Calculated properties

Formula & Symmetry & Case & Functional & Remark & Result \\
\hline
sylvite (KCl) & - & using the TlCl cell parameters & GLLB-SC & - & hole conductivity effective mass (directional harmonic mean) 2.246 mₑ \\
CaMgTl2Cl6 & R-3 & - & GGA-PBEsol & - & hole conductivity effective mass (directional harmonic mean) 1.898 mₑ; elastic tensor component C$_{11}$ 44.96 GPa; elastic tensor component C$_{12}$ 30.77 GPa; elastic tensor component C$_{13}$ 19.84 GPa; elastic tensor component C$_{33}$ 36.82 GPa \\
BiSbS2Br2 & P-1 & - & rVV10 & - & hole conductivity effective mass (directional harmonic mean) 0.906 mₑ; shear modulus (VRH average) 11.83 GPa; Hill-averaged Young's modulus 30.64 GPa; highest phonon frequency at q = 0 for the cell used in the calculation 292.8 1/cm; mixing energy relative to SbSBr and BiSBr in the C2/m structure -6.459 meV atom⁻¹; Poisson's ratio (Hill) 0.295 \\
CsNaMg$_2$P$_2$ & P4mm & - & LDA+SOC & - & hole conductivity effective mass (directional harmonic mean) 0.675 mₑ \\
NaLiSeO$_4$ & I-4 & - & r²SCAN & doubtful & hole conductivity effective mass (directional harmonic mean) 7.919 mₑ \\
CdPb$_3$S$_2$Se$_2$ & Pmm2 & - & HSE & doubtful & hole conductivity effective mass (directional harmonic mean) 0.123 mₑ \\
Fr2ZnCdI6 & P-3m1 & - & HLE16 & - & hole conductivity effective mass (directional harmonic mean) 1.686 mₑ \\
HgPb$_3$STe$_3$ & R3m & - & r2SCAN+rVV10 & - & hole conductivity effective mass (directional harmonic mean) 0.259 mₑ \\
AgCuCdGeS$_4$ & I-4 & - & GGA-PBEsol & - & hole conductivity effective mass (directional harmonic mean) 0.196 mₑ; shear modulus (VRH average) 22.98 GPa; Hill-averaged Young's modulus 62.42 GPa; elastic tensor component C$_{11}$ 94.51 GPa; elastic tensor component C$_{12}$ 66.83 GPa \\
NaPbTlBr$_6$ & P312 & - & LDA & - & hole conductivity effective mass (directional harmonic mean) 1.911 mₑ \\
Li$_2$RbPSeS$_3$ & Cm & - & GGA-PBEsol & - & hole conductivity effective mass (directional harmonic mean) 1.328 mₑ; shear modulus (VRH average) 14.27 GPa; Hill-averaged Young's modulus 36.71 GPa; highest phonon frequency at q = 0 for the cell used in the calculation 533.4 1/cm; mixing energy relative to Li$_2$RbPS$_4$ and Li$_2$RbPSe$_4$ in the I-42m structure 2.185 meV atom⁻¹; Poisson's ratio (Hill) 0.286 \\
LiKSSe4 & I-4 & - & r²SCAN & doubtful & hole conductivity effective mass (directional harmonic mean) 1.270 mₑ \\